| formula | method | remark | thermochemical threshold energy at 0 K [eV] |
|---|---|---|---|
| the gas-phase ion-pair formation e⁻ + CrCp(CO)2(NO) → Cr(CO)2(NO)⁺ + Cp⁻ + e⁻ | ωB97M-V//ωB97X-D3(BJ) | not checked against measurements; far from the other functionals; the double hybrid and the other functionals disagree; a ground state's spin is unsure; spin-contaminated | 9.11 |
| gas-phase dissociative electron attachment e⁻ + NbO(OH)(OiPr)2 → NbO(OiPr)2⁻ + OH | ωB97M-V//ωB97X-D3(BJ) | not checked against measurements | 4.17 |